LT-dimagnesium nickel tetrahydride | r2SCAN+rVV10 | computed electronic band gap 1.86 eV; vs lab value: band gap 1.68 eV (low-temperature monoclinic, powder, resistivity and reflection)
Sc(SCN)Cl2 (space group P-1) | r2SCAN+D4 | magnetization M 0.00 μB per atom